Simulation summary

compound	system	method	remark	result
W(110) (clean surface)	bis(tert-butylimido)bis(dimethylamido)molybdenum adsorbed on a full inhibitor layer of acetic acid (bound by AcOH → C2H3O2* + ½ H2; 7.4 per nm²), less one molecule per cell,, in-plane cell area 1.48 nm², pressure of the gas 10 Pa	transition-state theory on optB88-vdW//r2SCAN+rVV10	not checked against measurements; with estimated vibrations	log10 of the equilibrium fractional coverage by the intact molecule, ignoring reactions (250 °C) -8.8
a-SiO2 with a surface OH coverage of 4.1 per nm²	MoO2Cl2 adsorbed on a full inhibitor layer of trimethoxy(propyl)silane (bound by Si(nPr)(OMe)3 + H* → SiC5H13O2* + CH4O; 2.8 per nm²), less one molecule per cell,, in-plane cell area 1.45 nm², pressure of the gas 10 Pa	transition-state theory on optB88-vdW//r2SCAN+rVV10	not checked against measurements; one patch of a glass that a learned potential made; the slab has a lower form; with estimated vibrations	log10 of the equilibrium fractional coverage by the intact molecule, ignoring reactions (400 °C) -6.5
a-Si3N4 with 4.3 NH2/nm² and 4.3 NH/nm²	tris(tert-butoxy)(hydroxy)silane adsorbed, in-plane cell area 1.16 nm², pressure of the gas 10 Pa	transition-state theory on rev-vdW-DF2//r2SCAN+rVV10	not checked against measurements; crowded by its periodic images; one patch of a glass that a learned potential made; the slab has a lower form	log10 of the equilibrium fractional coverage by the intact molecule, ignoring reactions (250 °C) -3.7
bare TiN(100)	(2,4-dimethylpentadienyl)(ethylcyclopentadienyl)ruthenium adsorbed on a full inhibitor layer of trimethoxy(propyl)silane (bound by Si(nPr)(OMe)3 → SiC5H13O2* + CH3O*; 1.7 per nm²), less one molecule per cell,, 1.78 nm² cell, gas at 10 Pa	transition-state theory on optB88-vdW//r2SCAN+rVV10	not checked against measurements; its electronic state is in doubt; with estimated vibrations	log10 of the equilibrium fractional coverage by the intact molecule, ignoring reactions (250 °C) -4.4
Mo(110) (clean surface)	dicarbonyl(methylcyclopentadienyl)(nitrosyl)molybdenum adsorbed on a full inhibitor layer of acetylacetone (enol) (bound by Hacac → C5H7O2* + ½ H2; 3.3 per nm²), less one molecule per cell,, in-plane cell area 1.54 nm², pressure of the gas 10 Pa	transition-state theory on rev-vdW-DF2//r2SCAN+rVV10	not checked against measurements; with estimated vibrations	log10 of the equilibrium fractional coverage by the intact molecule, ignoring reactions (250 °C) -9.8
a-Al2O3 with a surface OH coverage of 7.2 per nm²	tricarbonyl(cycloheptatriene)molybdenum adsorbed on a full inhibitor layer of bis(dimethylamino)dimethylsilane (bound by SiMe2(NMe2)2 + H* → SiC4H12N* + C2H7N; 1.8 per nm²), in-plane cell area 1.11 nm², pressure of the gas 10 Pa	transition-state theory on r2SCAN+rVV10	not checked against measurements; one patch of a glass that a learned potential made; the slab has a lower form; with estimated vibrations	log10 of the equilibrium fractional coverage by the intact molecule, ignoring reactions (250 °C) -8.4
bare Ru(0001)	MoCl5 adsorbed on a full inhibitor layer of (dimethylamino)trimethylsilane (bound by SiMe3(NMe2) → SiC5H14N* + ½ H2; 1.9 per nm²), less one molecule per cell,, 1.57 nm² cell, gas at 10 Pa	transition-state theory on rev-vdW-DF2//r2SCAN+rVV10	not checked against measurements; with estimated vibrations	log10 of the equilibrium fractional coverage by the intact molecule, ignoring reactions (400 °C) 0.0
amorphous TiO2 with 4.1 OH per nm²	bis(ethylcyclopentadienyl)ruthenium adsorbed on a full inhibitor layer of acetylacetone (enol) (bound by Hacac + OH* → C5H7O2* + H2O; 2.0 per nm²), less one molecule per cell,, 1.46 nm² cell, gas at 10 Pa	transition-state theory on ωB97M-V//r2SCAN+rVV10	not checked against measurements; one patch of a glass that a learned potential made; with estimated vibrations	log10 of the equilibrium fractional coverage by the intact molecule, ignoring reactions (250 °C) -4.7
amorphous HfO2 with 6.7 OH per nm²	iodoethane adsorbed, 1.19 nm² cell, gas at 10 Pa	transition-state theory on HSE06-D3(BJ)//r2SCAN+rVV10	not checked against measurements; one patch of a glass that a learned potential made	log10 of the equilibrium fractional coverage by the intact molecule, ignoring reactions (250 °C) -3.2